Computed values

Calculations on ordered In0.5Ga1.5O3 [No. 8] (ε_[100] = -3%, uniaxial) with PBE yield a unit-cell parameter a of 12.42 angstrom, a b of 3.205 angstrom, a c lattice constant of 6.066 angstrom, a ρ of 5.927 g/cm³, a mean nearest-neighbour distance of 1.905 angstrom and a minimum distance from O to its nearest neighbors of 1.845 angstrom.